First-principles data

HSE06 run on MgZn3S2Te2 (No. 5) finished: calculated band gap = 2.66 eV
AM05 run on Y2AgGa (No. 123), on the lattice of Y2CuGa finished: calculated band gap = 0.00 eV
r²SCAN run on Sr4BiAs (Cmcm) finished: calculated band gap = 0.00 eV
r²SCAN run on CdZn4Se3Te2 (No. 44) finished: calculated band gap = 1.27 eV
BEEF-vdW run on In3Ga (No. 221), on the lattice of In3Sn finished: calculated band gap = 0.00 eV
HSE06 run on Sc3GaO6 (No. 36), at 12 GPa finished: calculated band gap = 5.92 eV
HSE06 run on Sb2GaN2As (No. 156), on the lattice of In2GaN2As finished: calculated band gap = 0.00 eV
DD-RSH-CAM run on Cd2Zn4SeS5 (No. 1) finished: calculated band gap = 3.25 eV
HSE06 run on In2SnI4 (No. 12), at 1.5 GPa finished: calculated band gap = 1.02 eV
GFN1-xTB (tight binding) run on Ge3Si5 (R3m), +0.8% uniaxial strain along [0001] finished: calculated band gap = 0.28 eV
LDA run on BeZnSeTe (No. 25), +1.5% uniaxial strain along [001] finished: calculated band gap = 1.35 eV
OFR2 run on Y4Ga2O (No. 139) finished: calculated band gap = 0.00 eV